ordered In0.1Ga0.1Al0.8As0.4Sb0.6 (space group No. 6) by PET-MAD-S 1.6 (machine-learned potential) → polycrystalline shear wave velocity 2.628 km/s, θD from the mean sound velocity 289.4 K
ordered Hf1.5Zr0.5Al (space group No. 164) by DFT-r2SCAN → polycrystalline shear wave velocity 2.622 km/s, θD from the mean sound velocity 320.1 K
ordered Mo1.5W0.5Sb3 (space group No. 8) by PET-MAD-S 1.6 (machine-learned potential) → polycrystalline shear wave velocity 2.474 km/s, θD from the mean sound velocity 294.5 K
ordered ZnSi0.5Ge0.5P1.5Sb0.5 (space group No. 1) by HISS → polycrystalline shear wave velocity 3.497 km/s, θD from the mean sound velocity 417.4 K
ordered Ba2HgAs1.5P0.5 (space group No. 8) by MACE-MPA-0 (machine-learned potential) → polycrystalline shear wave velocity 1.655 km/s, θD from the mean sound velocity 171.2 K
MgSc5Cu4Ni2 (space group Cm) by PET-OMat-S (machine-learned potential) → polycrystalline shear wave velocity 2.707 km/s, θD from the mean sound velocity 354.7 K
SrAu2SnSe4 (space group No. 23) by DFT-r2SCAN → polycrystalline shear wave velocity 1.030 km/s, θD from the mean sound velocity 112.9 K
VCo4Ga3 (space group I4/mmm) by DFT-r2SCAN → polycrystalline shear wave velocity 3.337 km/s, θD from the mean sound velocity 488.5 K
FeCu2Co2Pt4 (space group No. 8) by MACE-MPA-0 (machine-learned potential) → polycrystalline shear wave velocity 2.259 km/s, θD from the mean sound velocity 316.3 K
Hg2MgZn7Se2Te8 (space group Cm) by PET-OMat-S (machine-learned potential) → polycrystalline shear wave velocity 1.783 km/s, θD from the mean sound velocity 190.8 K
NbCrB8 (space group No. 12) by DFT-r2SCAN → polycrystalline shear wave velocity 6.854 km/s, θD from the mean sound velocity 1110 K
ordered RbInSe1.5S0.5 (space group No. 6) by SevenNet-l3i5 (machine-learned potential) → polycrystalline shear wave velocity 1.732 km/s, θD from the mean sound velocity 188.0 K
Sr4AsP3F4 (space group No. 8) by PET-MAD-S 1.6 (machine-learned potential) → polycrystalline shear wave velocity 2.518 km/s, θD from the mean sound velocity 309.7 K
ordered Hf2.5Ti0.5Co2Li3 (space group No. 38) by MACE-MPA-0 (machine-learned potential) → polycrystalline shear wave velocity 1.941 km/s, θD from the mean sound velocity 254.0 K
Li6La2Ag7Au (space group Pm) by PET-MAD-S 1.6 (machine-learned potential) → polycrystalline shear wave velocity 1.491 km/s, θD from the mean sound velocity 186.3 K
Ba6As4BiSb (space group No. 157) by DFT-PBEsol → polycrystalline shear wave velocity 1.672 km/s, θD from the mean sound velocity 165.9 K